DFT results

When the (11-20) face of rhombohedral BaGe2Pd [#166] (4.3-Å-thick slab) is calculated with r2SCAN (remark: doubtful), the average DOS within approximately ±0.2 eV of the Fermi level is 0.495 states/eV per atom.

We ran r2SCAN on the (11-20) face of trigonal Cu2Ni3Ru [#156] (7.6-Å-thick slab) and found that its average DOS within approximately ±0.2 eV of the Fermi level is 0.832 states/eV per atom, its electron spin polarization in an energy window around EF is -37.95 % and its max. atomic spin moment ms is 1.513 μB.

When LaSc2Al2 [P4/mbm] is calculated with HSE06, the average DOS within approximately ±0.2 eV of the Fermi level is 0.594 states/eV per atom.

We ran LDA on trigonal C3NbTi2 [#164] and found that its average DOS within approximately ±0.2 eV of the Fermi level is 0.285 states/eV per atom.

We ran BEEF-vdW on the (110) surface of Y4RuCu3 [P4/mmm] (7.2 Å film) and found that its average DOS within approximately ±0.2 eV of the Fermi level is 0.856 states/eV per atom.

When orthorhombic Ag4Au3 [#71] is calculated with HSE12s, the average DOS within approximately ±0.2 eV of the Fermi level is 0.203 states/eV per atom.

We ran r2SCAN+rVV10 on the (100) surface of CrP2 [C2/m] (3.5 Å film) and found that its average DOS within approximately ±0.2 eV of the Fermi level is 0.648 states/eV per atom.

We ran HSE06 on the (010) face of orthorhombic Ba5Ca [#38] (4.3-Å-thick slab) (remark: doubtful: the cells may differ in a second way, such as a distortion that only some of them made, so their differences needn't come from the stated change) and found that its average DOS within approximately ±0.2 eV of the Fermi level is 1.925 states/eV per atom.

When the (100) face of tetragonal Hf2Zn [#139] (6.4-Å-thick slab) is calculated with r2SCAN, the average DOS within approximately ±0.2 eV of the Fermi level is 1.293 states/eV per atom.

We ran HSE12s on monoclinic Au8In [#12] (remark: doubtful) and found that its average DOS within approximately ±0.2 eV of the Fermi level is 0.235 states/eV per atom.

When monoclinic Ni5Pd2Pt2 [#12] is calculated with HISS (remark: doubtful: the cells may be in different spin or electronic states, so their differences needn't come from the stated change), the average DOS within approximately ±0.2 eV of the Fermi level is 0.247 states/eV per atom, the electron spin polarization in an energy window around EF is -16.45 % and the max. atomic spin moment ms is 1.219 μB.

We ran r2SCAN+rVV10 on the (111) face of cubic BCo6Sn2 [#225] (12.9-Å-thick slab) and found that its average DOS within approximately ±0.2 eV of the Fermi level is 0.444 states/eV per atom, its electron spin polarization in an energy window around EF is -24.80 % and its max. atomic spin moment ms is 1.670 μB.

We ran PBEsol on the (010) face of orthorhombic FeN2 [#58] (11.4-Å-thick slab) and found that its average DOS within approximately ±0.2 eV of the Fermi level is 0.626 states/eV per atom.

When the (11-20) face of hexagonal AsC2Hf4In [#187] (5.0-Å-thick slab) is calculated with HSE06, the average DOS within approximately ±0.2 eV of the Fermi level is 0.326 states/eV per atom.

We ran PBEsol on the (100) face of orthorhombic Cu2InSn [#59] (8.2-Å-thick slab) (remark: doubtful) and found that its average DOS within approximately ±0.2 eV of the Fermi level is 0.475 states/eV per atom.

When the (100) face of tetragonal Fe2MnNi3 [#129] (5.2-Å-thick slab) is calculated with LDA, the average DOS within approximately ±0.2 eV of the Fermi level is 1.335 states/eV per atom, the electron spin polarization in an energy window around EF is -26.89 % and the max. atomic spin moment ms is 3.887 μB.